According to rev-vdW-DF2, the reaction Hf(NH3)Cp2Cl2* → Hf(NH2)Cp2Cl2* + H* on Hf/N-terminated HfN(100) (remark: this method missed its lab check; the barrier may be far too high, as the path may not begin at the reactant's lowest pose; only an estimate, as no saddle converged) has an activation barrier from the adsorbed reactant of 0.49 eV.

At the r2SCAN+rVV10 level, the etch step *TaOCl + *Cl → TaOCl2(g) (the Ta is an adatom, and takes Cl from the terrace) on Ta(110) with 3.3 Cl per nm² on its terrace (1.23 nm² cell) (remark: not checked against measurements; a higher saddle may lie on the way; the open-shell product is less sure) shows an overall barrier (largest rise from any state to a later one, desorption included) of 5.62 eV.

According to harmonic transition-state theory on rev-vdW-DF2, CH₃CH₂OH* dissociation to CH₃CHOH* + H* on CO/Ru(0001) with 9.8 CO species/nm² (1.02 nm² surface supercell) (remark: this method missed its lab check on clean surfaces' barriers; includes a transfer of charge that depends on the cell, and is probably overstated; the barrier may be too high, as the path starts above the reactants' lowest state) has a log10 of the backward rate constant in s⁻¹ (300 °C, per site at unit coverages) of 1.9.

At the RPBE on r2SCAN geometries level, an Ag atom occupying an Ni site in amorphous Ni₆₀Nb₄₀ (averaged over the different sites) (remark: not checked against measurements; a learned potential made the glass; only 1 site gave a value; sites were chosen for an easy hop of the host's atom) shows a binding energy to a neighbouring Ni vacancy (positive if they attract) of 0.24 eV and a barrier to hop into a neighbouring Ni vacancy of 0.06 eV.

At the r2SCAN+rVV10 level, one N2 molecule in amorphous InGaZnO4 (remark: not checked against measurements; a learned potential made the glass) shows a solution energy at the lowest site (from the free gas, negative if bound, median over 5 cells) of 1.10 eV and a solution energy at the lowest site with zero-point energy (from the free gas, negative if bound, median over 5 cells) of 1.17 eV.

At the optB88-vdW//rev-vdW-DF2 level, SiH3N(CH3)2 adsorbed on Si-terminated NbSi2(10-12) precovered with 5.2 I per nm² (1.53 nm² cell) (remark: the same calculation in rev-vdW-DF2 missed its lab check on clean surfaces; an adsorbed state may be short-lived; it may split as it lands; it binds differently on the clean surface) shows a change in adsorption energy from the clean surface (positive if weaker) of 0.74 eV.

According to r2SCAN+rVV10, Rh(111) + 8.0 O/nm² (adsorbed on the bare surface) (surface unit cell of 0.75 nm²) (remark: r2SCAN+rVV10's magnetism here may be an artefact) has a mean Bader charge (added O bonded to 3 Rh, in an fcc hollow) of -0.74 e and a mean O-Rh bond length (added O bonded to 3 Rh, in an fcc hollow) of 1.970 Å.

At the r2SCAN level, fluorine at the oxygen position in theta-Al₂O₃ (on O bonded to 3 Al at 1.79 Å on average, magnetization 1 μB per cell at charge 0 and 0 μB per cell at charge -1, not the lowest-energy form at charge -1) (remark: one charge is never the lowest (negative U); this method missed its lab check) shows a transition level above valence band (0/-1) of 5.16 eV and a transition level below conduction band (0/-1) of 0.40 eV.

According to r2SCAN on HSE06 geometries, rhodium in an interstitial position in 4H-SiC (space group P6₃mc, No. 186) (4H polytype, charge 0, spin 1/2, about C1 symmetry, nucleus: Si with 4 C at 1.85 to 2.01 Å and 1 Rh at 2.30 Å, 1.93 Å from the atom with the most spin) (remark: the isotropic part lacks core polarization) has an isotropic ²⁹Si hyperfine coupling a of 14.4 MHz and an axial ²⁹Si hyperfine coupling b (A∥ = a + 2b) of 0.56 MHz.

According to HSE06-D3(BJ)//r2SCAN+rVV10 with a ωB97M-V cluster correction, the reaction O-Pd(acac)* + HCOOH → O-Pd(O2CH)* + Hacac (co-reactant's ligand exchange; following O-H* + Pd(acac)2 → O-Pd(acac)* + Hacac; the grafted Pd is bonded to one O and one OH of the surface) on α-cristobalite SiO2(101) with 4.9 single silanols per nm² (1.63 nm² cell) (remark: r2SCAN+rVV10 missed its lab check on barriers) has an activation barrier (from the adsorbed state) of 1.35 eV, a transition-state energy (relative to the separated reactants) of 0.51 eV and a reverse barrier (from the adsorbed products) of 0.03 eV.

At the r2SCAN level, diffusion of the Re_Ta-V_Ta complex in theta-TaN (path: the lowest for long-range travel within one plane) (remark: a rival form or path lies close; not checked against measurements) shows a lowest principal value of the saddle's elastic dipole less the ground state's orientation average (positive if it expands the crystal) of 7.7 eV, a middle principal value of the saddle's elastic dipole less the ground state's orientation average (positive if it expands the crystal) of 10.8 eV and a highest principal value of the saddle's elastic dipole less the ground state's orientation average (positive if it expands the crystal) of 20.6 eV.

According to r2SCAN on HSE06 geometries, F on N's site next to Mg on Ga's site in wurtzite GaN (space group P63mc) (charge 0, spin 1/2, about C1 symmetry, nucleus: Mg with 1 F at 1.99 Å and 3 N at 2.01 to 2.02 Å, part of the defect, 3.32 Å from the atom with the most spin) (remark: this charge is never the stable one) has a quadrupole coupling eQVzz/h of ²⁵Mg of 15.8 MHz and a net spin on the atom (in its Voronoi cell) of 0.025 electrons.

According to RPBE on rev-vdW-DF2 geometries, one Re atom on free-standing monolayer 1H-NbS2 with two S vacancies, one in each face and as close as they can be (remark: not checked against measurements) has a barrier to pass through the sheet from where it lands of 2.10 eV.

According to r2SCAN, Si on Ga's site with added H near the interface of Al2SiO5 on GaN(0001) (3.5 Å deep in GaN, interface 1, Ga-face (0001) GaN/Al₂SiO₅) (remark: one site in one model; the passivant doesn't stay bonded at the defect; the same calculation in HSE06 missed its lab check) has a transition level above valence band of GaN (+2/0) of 1.82 eV.

At the r2SCAN level, C on B's site next to Mg on B's site in h-BN (space group P63/mmc) (at the measured lattice, charge 0) shows a Bader charge of B (one atom 4.2 Å from the defect's centre) of 2.22 e.

According to RPBE on r2SCAN geometries, chromium at the vanadium position in VN (space group P6̄m2, No. 187) (chemical-potential range limited by precipitation of the pure elements or by vacancies forming spontaneously, without other compounds as competing phases) (remark: not checked against measurements) has a solution energy (V-rich, Cr from bulk Cr) of 1.03 eV and a solution energy (N-rich, Cr from bulk Cr) of -0.92 eV.

According to r2SCAN+rVV10//rev-vdW-DF2, AlH2(dmap) adsorbed on Al/Cu-terminated θ-CuAl2(101) (dmap: 1-dimethylamino-2-propoxide) (remark: the same calculation in rev-vdW-DF2 missed its lab check; a bond is so stretched that an adsorbate may be little more than its pieces) has an adsorption energy (negative if bound) of -2.23 eV and a formation energy (against Al(s), CH4(g), H2O(g), NH3(g) and H2(g)) of 2.06 eV.

At the r2SCAN + T-matrix and Boltzmann transport level, arsenic at the oxygen position in rutile SnO₂ (q = +5, As relaxed into a vacancy–As_i-like complex, phonon–electron scattering omitted, n_def = 1 × 10^20 cm^-3) (remark: this method missed its lab check on dopants that give free carriers; the defect's scattering is probably a little low; its structure depends on the supercell's size) shows a mean phonon-defect scattering rate from the force-constant change alone (1.5 THz) of 17 ns⁻¹, a mean phonon-defect scattering rate from the force-constant change alone (2 THz) of 120 ns⁻¹, a mean phonon-defect scattering rate from the force-constant change alone (3 THz) of 200 ns⁻¹, a mean phonon-defect scattering rate from the force-constant change alone (4 THz) of 200 ns⁻¹, a mean phonon-defect scattering rate from the force-constant change alone (6 THz) of 230 ns⁻¹ and a mean phonon-defect scattering rate from the force-constant change alone (8 THz) of 240 ns⁻¹.

At the PBEsol on r2SCAN geometries level, cadmium diffusing by the vacancy mechanism in HfC (space group Fm3̄m, No. 225) (replacing hafnium, with a hafnium-site vacancy as its partner) (remark: the same calculation in r2SCAN missed its lab check; a lower resting form isn't counted; a lower path may be missing) shows an activation energy of diffusion at a fixed vacancy concentration of 1.44 eV.

At the transition-state theory with Eckart tunneling on r2SCAN-D4//ωB97X-D3(BJ) level, the gas-phase ligand exchange Hf(N(CH3)2)3Cp + AlH3 → HfH(N(CH3)2)3 + AlH2Cp (remark: not checked against measurements; in ωB97M-V at 300 °C it's limited by the products' separation, so only an upper bound; overstated, as the saddle lies below the reactants; the pair may be trapped as a complex) shows a log10 of the rate constant in cm³ molecule⁻¹ s⁻¹ (100 °C, high-pressure limit) of -18.4, a log10 of the rate constant in cm³ molecule⁻¹ s⁻¹ (200 °C, high-pressure limit) of -16.0, a log10 of the rate constant in cm³ molecule⁻¹ s⁻¹ (300 °C, high-pressure limit) of -14.5 and a log10 of the rate constant in cm³ molecule⁻¹ s⁻¹ (400 °C, high-pressure limit) of -13.5.

According to r2SCAN+rVV10, the removal of one surface atom as CuBr(g) on initially bare Cu2O(111), after adsorbing 9.7 HBr per nm² (1.24 nm² cell) (remark: not checked against measurements; a rebuilt layer, which a real surface needn't reach; an upper bound) has a removal energy (at the easiest site found, with any ligands taken from the surface) of 2.85 eV.

According to RPBE//r2SCAN+rVV10, the reaction NH3(g) + CH3* → NH2* + CH4(g) (exchange with a surface group; the molecule's H atom bonds to the surface group's C atom, and the rest of the molecule stays on the surface) at a surface Ga atom on otherwise clean GaN(101̄0) with one In atom in the nearest like top site that isn't bonded to the site (with an H-terminated N neighbour, 1.32 nm² supercell) (remark: not checked against measurements; a higher saddle may lie on the way; the barrier may be largely the molecule's release from another site; the saddle may be that of another motion) has an activation barrier (largest rise from a minimum to a saddle) of 1.22 eV, a transition-state energy (relative to the separated reactants) of 0.25 eV and a reverse barrier (largest rise from a minimum to a saddle) of 1.16 eV.

At the HSE06 on r2SCAN geometries level, a Ga atom (bonded to 4 O at 1.77 to 1.90 Å) in Ga₂O₃ (amorphous) (no defects, quench #8) (remark: such values missed their lab check; a learned potential made the glass) shows a quadrupole coupling C_Q of ⁷¹Ga of 20.7 MHz.

According to binary-encounter-Bethe (BEB) theory on G0W0 levels//ωB97X-D3(BJ), gaseous CHI3 (name: triiodomethane) (remark: not checked against measurements) has a total electron-impact ionization cross section at 70 eV of 18.6 Å², a total electron-impact ionization cross section at 100 eV of 17.0 Å², a total electron-impact ionization cross section at 200 eV of 12.3 Å², a total electron-impact ionization cross section at 500 eV of 6.75 Å² and a total electron-impact ionization cross section at 1000 eV of 3.97 Å².